Calculated properties

Mg2ZnGa9 (P4/mmm) by r2SCAN -> lattice constant a 4.123 Å, lattice constant c 12.36 Å
Co2Ni2GeSi3 (Pm) by PBEsol -> lattice constant a 5.209 Å, lattice constant b 3.169 Å, lattice constant c 5.775 Å
Ti5Pd (P4/mmm) by r2SCAN -> lattice constant a 2.918 Å, lattice constant c 11.77 Å, density 5.731 g/cm³, mean distance to the nearest neighbour 2.819 Å, shortest distance between two atoms 2.771 Å
TiAgZn6 (P4/mmm), Zr substituting for Ti, 1 in 4 by r2SCAN -> lattice constant a 4.100 Å, lattice constant c 7.104 Å, mean distance from the doped site to its 12 nearest neighbours 2.826 Å, change in volume per atom 1.533 %
thortveitite-type Y2Si2O7, Sn_Si center, 1 in 6 by HSE06 -> lattice constant a 6.853 Å, lattice constant b 9.085 Å, lattice constant c 4.866 Å, mean distance from the doped site to its 4 nearest neighbours 1.919 Å, change in volume per atom 3.580 %
Na2UTe2O10 (C2/m) by PBEsol -> lattice constant a 12.70 Å, lattice constant b 3.905 Å, lattice constant c 8.546 Å
ScAlN2 (Pm), P substituting for N (site 3 of 6), 1 in 12 by r2SCAN -> lattice constant a 5.344 Å, lattice constant b 3.141 Å, lattice constant c 7.557 Å, mean distance from the doped site to its 6 nearest neighbours 2.330 Å, change in volume per atom 7.282 %
Ag2Cu3 (P4/nmm), Cd_Ag center (13-fold site), 1 in 16 by r2SCAN -> lattice constant a 2.909 Å, lattice constant c 16.39 Å, mean distance from the doped site to its 13 nearest neighbours 2.870 Å, change in volume per atom 0.419 %